Q: What does r2SCAN give for La2Ir2Ga (Immm)?
A: The elastic constant (C11) is 165 GPa, the elastic constant (C12) is 75.0 GPa, the elastic constant (C13) is 101 GPa, the elastic constant (C22) is 173 GPa, the elastic constant (C23) is 69.7 GPa and the elastic constant (C33) is 144 GPa.

Q: What does r2SCAN give for Mn3CrS6 (R-3)?
A: The elastic constant (C11) is 112 GPa, the elastic constant (C12) is 48.0 GPa, the elastic constant (C13) is 36.7 GPa, the elastic constant (C33) is 94.8 GPa, the elastic constant (C44) is 23.8 GPa and the elastic constant (C14) is -0.7 GPa.